Calculated properties

At the LC-ωPBE-D3(BJ)/SMD//B3LYP-D4 level, the aqueous reaction NH2OH + SiH(GeH3)3 → Si(GeH3)3(ONH2) + H2 (undissociated molecules at 1 mol/L in pure water, no explicit solvent) (remark: checked against only a few measurements) shows a Gibbs free energy of reaction at 25 °C of -26.7 kJ/mol.
At the GGA-PBEsol level, W_Si at the (101) twin boundary of MnP-type NiSi (solute coverage of one atom per 1.01 nm²) (remark: not checked against measurements; the fracture surfaces are metastable; may depend strongly on the coverage) shows a change in Griffith work of interfacial separation per solute atom (Rice-Wang, negative if embrittling), solute kept at the site where cleavage finds it of 0.33 eV.
At the GGA-PBEsol level, perovskite KTaO3 ((111) film at 0% biaxial strain, space group Pm-3m) (remark: not checked against measurements) shows an E(strained) − E(stress-free) of 0.0 meV per formula unit and an average in-plane stress (tensile positive) of 0.0 GPa.
At the ωB97M-V/SMD//B3LYP-D4 level, the aqueous oxidation of the Si-Si bond of SiH(OSiH3)2-SiH3 (a cluster model of silicon's native oxide) by H2O2 with HCl (3 further explicit waters, etchant at 1 mol/L, its parts already together, one-step oxidation) (remark: this method missed its lab check) shows an E<sub>elec</sub>(RC) rel. to isolated reactants of -25.1 kJ/mol, an electronic energy of the transition state relative to the separated reactants (2 Si-O bonds form, Si-Si breaks, O-O breaks and 3 H transfers) of 59.5 kJ/mol and an electronic energy of the exit-channel complex relative to the separated-reactant asymptote of -592.6 kJ/mol.
At the r2SCAN+rVV10 on rev-vdW-DF2 geometries level, an ordered monolayer of the carboxylic acid C7HF5O2 (R-COOH → RCOO* + ½ H2, R = pentafluorophenyl) on unmodified gold (111) (grafting density 3.92 molecules/nm², 2 per simulation cell) (remark: this kind of calculation missed its lab check; such changes were mostly too negative; without the herringbone reconstruction) shows an overlayer-induced change in work function ΔW of 0.97 eV.
At the r²SCAN level, a Zn atom (bonded to 4 O; 2.40 Å from the defect) at interstitial H (charge -1; as H on metal; nearest metals Zn at 1.7 Å, Zn at 1.8 Å, Zn at 1.9 Å, Zn at 2.4 Å and Ga at 3.1 Å) in amorphous In-Ga-Zn oxide (In:Ga:Zn = 1:3:6) (remark: not checked against measurements; a learned potential made the glass; usually not the lowest form at this charge; includes a lasting rearrangement of the glass; without the cell's charged background, about 0.2 eV higher per unit of positive charge; with the core hole its sign may differ) shows an initial-state Zn 1s core-level binding energy shift relative to the Zn average in the defect-free film of -0.15 eV and an initial-state zinc 1s core-electron binding energy minus that of the same atom without the defect of 0.04 eV.
According to transition-state theory with Eckart tunneling on ωB97M-V//ωB97X-D3(BJ), the gas-phase reaction MoH2Cp2 + Si(OOH)(OSiH3)3 → MoH(OOSi(OSiH3)3)Cp2 + H2 (second reactant: a molecular model of a hydroperoxide; surface modeled: silica) (remark: not checked against measurements; another of the model's groups binds in the highest saddle, which may lie too low) has a decadic logarithm of the reaction rate constant in cm³ per molecule per second at 100 °C in the high-pressure limit of -34.4, a decadic logarithm of the reaction rate constant in cm³ per molecule per second at 200 °C in the high-pressure limit of -30.6, a decadic logarithm of the reaction rate constant in cm³ per molecule per second at 300 °C in the high-pressure limit of -28.1 and a decadic logarithm of the reaction rate constant in cm³ per molecule per second at 400 °C in the high-pressure limit of -26.3.
At the ωB97M-V/SMD//B3LYP-D4 level, the aqueous cleavage of the Si-C bond of Si(OH)F2-CH2SiH3 (a cluster model of SiC or SiCO) by two HF (3 further explicit waters, etchant at 1 mol/L, its parts already together, associative path) (remark: this method missed its lab check) shows an electronic energy of the exit-channel complex relative to the separated-reactant asymptote of -151.3 kJ/mol.
At the HSE level, interstitial oxygen near the interface between amorphous Al<sub>2</sub>O<sub>3</sub> and the underlying amorphous InGaZn<sub>4</sub>O<sub>7</sub> (0.3 Å from interface 2 in a-Al<sub>2</sub>O<sub>3</sub>, bonded to 3 Al for q = 0 and to 3 Al for q = -2) (remark: one site in one model; the defect moves or rebonds away from this site; this method missed its lab check) shows an isotropic 17O hyperfine parameter at the most spin-polarized atom in charge state -1 of -52.4 MHz.
According to G0W0@ωB97X-D3(BJ)//ωB97X-D3(BJ), gaseous Mg(thd) (name: (2,2,6,6-tetramethyl-3,5-heptanedionato)magnesium) (remark: not checked against measurements) has a vertical ionization energy from occupied level 7 (counted from the HOMO, degenerate levels as one) of 12.7 eV, a vertical ionization energy from occupied level 8 (counted from the HOMO, degenerate levels as one) of 13.2 eV, a vertical ionization energy from occupied level 9 (counted from the HOMO, degenerate levels as one) of 13.3 eV, a vertical ionization energy from occupied level 10 (counted from the HOMO, degenerate levels as one) of 13.7 eV, a vertical ionization energy from occupied level 11 (counted from the HOMO, degenerate levels as one) of 14.1 eV and a vertical ionization energy from occupied level 12 (counted from the HOMO, degenerate levels as one) of 14.4 eV.
At the DD-r2SCAN level, silicon-site hafnium neighboring silicon-site carbon in β-Si<sub>3</sub>N<sub>4</sub> (spin magnetic moments of 0 and 1 μB in charge states -2 and -3, respectively) (remark: it has rearranged away from the named sites; such values missed their lab check) shows a reorganization energy in charge state -2, from the optimized geometry of charge state -3 of 0.97 eV, a Huang–Rhys factor in charge state -2, starting from the geometry of charge state -3 of 14, an effective harmonic phonon energy of the q = -2 potential energy curve in the -2/-3 configuration coordinate diagram of 64 meV, a reorganization energy in charge state -3, from the optimized geometry of charge state -2 of 0.90 eV, a Huang–Rhys factor in charge state -3, starting from the geometry of charge state -2 of 13 and an effective harmonic phonon energy of the q = -3 potential energy curve in the -2/-3 configuration coordinate diagram of 63 meV.
At the PBEsol on HSE06 geometries level, hafnium-site zirconium neighboring oxygen-site carbon in baddeleyite-type HfO<sub>2</sub> (charge +3, spin 1/2, on the O site with 3 Hf at a mean 2.08 Å, about C1 symmetry, nucleus: Hf with 6 O at 2.06 to 2.19 Å and 1 C at 2.31 Å, 2.31 Å from the atom with the most spin) shows a net unpaired spin inside the atomic Voronoi polyhedron of 0.092 electrons.